DFT results

| crystal | space group | system | theory | remark | result |
|---|---|---|---|---|---|
| MoPt₃ | I4/mmm | - | AM05 | - | DOS near E_F (about ±0.2 eV) 0.781 states/eV per atom; Fermi velocity averaged over the Fermi surface 4.207 10⁵ m/s |
| Zr₂Ti₂C₃ | C2/m | - | SCAN+rVV10 | - | DOS near E_F (about ±0.2 eV) 0.386 states/eV per atom |
| VReS₄ | Cm | at 4 GPa | r²SCAN+rVV10 | - | DOS near E_F (about ±0.2 eV) 0.353 states/eV per atom |
| C₂CuN₂Se₂ | C2/m | at 0.5 GPa | LDA | doubtful | DOS near E_F (about ±0.2 eV) 0.333 states/eV per atom; maximum site-projected spin moment 0.000 μB |
| Ta₃CrAl₂C₂ | P3m1 | +2% biaxial strain in the (0001) plane | HISS | - | DOS near E_F (about ±0.2 eV) 0.226 states/eV per atom; energy relative to the unstrained structure 8.585 meV per atom; average in-plane normal stress (+ tensile, − compressive) 4.514 GPa |
| PrRhSi | P4/nmm | - | PBEsol+SOC | - | DOS near E_F (about ±0.2 eV) 2.111 states/eV per atom; maximum site-projected spin moment 1.942 μB; maximum magnitude of the site-projected orbital moment 1.494 μB |
| La₂Mn₂CSi₂ | C2/m | - | BEEF-vdW | - | DOS near E_F (about ±0.2 eV) 0.842 states/eV per atom |
| D019 WCo3 | P63/mmc | +2.4% biaxial strain in the (0001) plane | optB86b-vdW | - | DOS near E_F (about ±0.2 eV) 0.795 states/eV per atom; spin polarization near the Fermi level -10.11 %; maximum site-projected spin moment 0.298 μB |
| Ti₄VIn₃ | I4/mmm | +3% uniaxial strain along [100] | r2SCAN | - | DOS near E_F (about ±0.2 eV) 0.564 states/eV per atom; energy relative to the unstrained structure 4.912 meV per atom; applied uniaxial stress (σ > 0 for tension) 3.130 GPa |
| LiRuSi2O6 | R3 | - | PBEsol | - | DOS near E_F (about ±0.2 eV) 0.506 states/eV per atom; spin polarization near the Fermi level -97.17 %; maximum site-projected spin moment 0.628 μB |
| Ti5Mo4 | P-3m1 | +1.2% biaxial strain in the (10-10) plane | HSE06 | - | DOS near E_F (about ±0.2 eV) 0.797 states/eV per atom; energy relative to the unstrained structure 3.236 meV per atom; average in-plane normal stress (+ tensile, − compressive) 2.722 GPa |
| Au6Al | R-3 | at 5 GPa | OFR2 | - | DOS near E_F (about ±0.2 eV) 0.321 states/eV per atom |
| MgTiRh4Zn2 | P4/mmm | +3.6% shear strain between [100] and [001] | LDA | - | DOS near E_F (about ±0.2 eV) 0.372 states/eV per atom; energy relative to the unstrained structure 5.841 meV per atom; shear stress 3.892 GPa |
| Ga₃AlN₂Sb₂ | Pm | - | SCAN+rVV10 | - | DOS near E_F (about ±0.2 eV) 0.156 states/eV per atom |
| HfV₂C₂ | R3̄m | +3% uniaxial strain along [11-20] | r2SCAN | - | DOS near E_F (about ±0.2 eV) 0.396 states/eV per atom; energy relative to the unstrained structure 11.73 meV per atom; applied uniaxial stress (σ > 0 for tension) 10.66 GPa |
| ZrVSb | I4/mmm | - | HSE06 | - | DOS near E_F (about ±0.2 eV) 0.430 states/eV per atom |
| Pt₂AuCu₂Pd₃ | C2/m | +3.6% uniaxial strain along [010] | r2SCAN | - | DOS near E_F (about ±0.2 eV) 0.736 states/eV per atom; energy relative to the unstrained structure 6.420 meV per atom; applied uniaxial stress (σ > 0 for tension) 4.225 GPa |
| Ag₃Cl₅ | C2/m | +2% uniaxial strain along [010] | HSE06 | - | DOS near E_F (about ±0.2 eV) 0.172 states/eV per atom |
| CaCdSn | P6₃/mmc | - | HSE06 | - | DOS near E_F (about ±0.2 eV) 0.160 states/eV per atom |
| YGe₃ | Cmcm | at 8 GPa | r²SCAN+D3(BJ)-ATM | - | DOS near E_F (about ±0.2 eV) 0.266 states/eV per atom |
| TiMoRu₂ | P4/mmm | -0.8% biaxial strain in the (100) plane | PBEsol | doubtful: the average over energy may be far from the value at the Fermi level itself, and can even change the other way | DOS near E_F (about ±0.2 eV) 0.745 states/eV per atom |
| Ta₂Ir₅Co | Amm2 | - | LDA | - | DOS near E_F (about ±0.2 eV) 0.489 states/eV per atom |
| V₂Rh₂GaAl | P6̄m2 | - | optB88-vdW | - | DOS near E_F (about ±0.2 eV) 0.595 states/eV per atom |
| PdCuSn₄ | P4/mmm | - | r2SCAN | - | DOS near E_F (about ±0.2 eV) 0.317 states/eV per atom |
| 1T-NbS2 | P-3m1 | - | rVV10 | - | DOS near E_F (about ±0.2 eV) 0.652 states/eV per atom; Fermi velocity averaged over the Fermi surface 4.136 10⁵ m/s |
| MnRu2PtNi4 | P4/mmm | - | mBEEF | doubtful | DOS near E_F (about ±0.2 eV) 1.132 states/eV per atom; spin polarization near the Fermi level -45.85 %; maximum site-projected spin moment 3.543 μB |
| In₂AuSb | Amm2 | - | HSE06 | - | DOS near E_F (about ±0.2 eV) 0.285 states/eV per atom; Fermi velocity averaged over the Fermi surface 10.11 10⁵ m/s |
| V5Mo3 | P4/mmm | +1.2% uniaxial strain along [001] | PBEsol | - | DOS near E_F (about ±0.2 eV) 1.028 states/eV per atom; energy relative to the unstrained structure 1.556 meV per atom; applied uniaxial stress (σ > 0 for tension) 2.897 GPa |
| Cu₄LiAl | C2/m | -1% uniaxial strain along [001] | LDA | - | DOS near E_F (about ±0.2 eV) 0.291 states/eV per atom |
| Y3PdNiCuSi3 | P-6 | +2.4% biaxial strain in the (0001) plane, other dimensions held | LDA | - | DOS near E_F (about ±0.2 eV) 0.344 states/eV per atom |
| HfNbPtS6 | P3m1 | -4.5% biaxial strain in the (0001) plane | r²SCAN+D3(BJ) | - | DOS near E_F (about ±0.2 eV) 0.241 states/eV per atom; energy relative to the unstrained structure 56.13 meV per atom; average in-plane normal stress (+ tensile, − compressive) -10.35 GPa |
| ordered Ta₀.₅Nb₀.₅Pd₂ | Cmmm | -1% biaxial strain in the (001) plane | r2SCAN | - | DOS near E_F (about ±0.2 eV) 0.509 states/eV per atom; energy relative to the unstrained structure 4.419 meV per atom; average in-plane normal stress (+ tensile, − compressive) -4.677 GPa |